First-principles data

Ca single atom + V_Se(top) + V_Se(bottom), nearest pair, in free-standing 1T-HfSe<sub>2</sub> monolayer / RPBE on r2SCAN+rVV10 geometries (remark: the same calculation in r2SCAN+rVV10 missed its lab check; may not be converged; the empty opening is metastable) / energy at the penetration transition state, referenced to the free atom -0.74 eV / energy at the top of the pass-through path measured from the adatom state on the pristine monolayer 2.01 eV